{"formula": "zinc blende Si0.5Ge0.5", "sg": "F-43m", "xc": "PW91", "calculated minimum vertical band gap [eV]": 1.562}
{"formula": "Ta3VN4O4", "sg": "Cm", "xc": "r2SCAN", "calculated minimum vertical band gap [eV]": 1.604}
{"formula": "TiZrHfO6", "sg": "Imm2", "xc": "HSE06", "calculated minimum vertical band gap [eV]": 3.249}
{"formula": "AsF5", "sg": "I4/m", "xc": "HSE06@PBE", "calculated minimum vertical band gap [eV]": 6.128}
{"formula": "ordered In0.75Sc0.25N", "sg": "P3m1", "case": "in the unit cell of In3AlN4", "xc": "r2SCAN", "calculated minimum vertical band gap [eV]": 1.064}
{"formula": "Ga2InLuO6", "sg": "R3", "xc": "HSE03", "calculated minimum vertical band gap [eV]": 3.696}
{"formula": "TiSi2O6", "sg": "C2", "case": "(001)-plane biaxial strain: -2.4%", "xc": "PBE0", "calculated minimum vertical band gap [eV]": 6.980}
{"formula": "B2NP", "sg": "P3m1", "case": "+1% [1-100] uniaxial strain", "xc": "GW (G0W0 from PBE)", "calculated minimum vertical band gap [eV]": 1.772}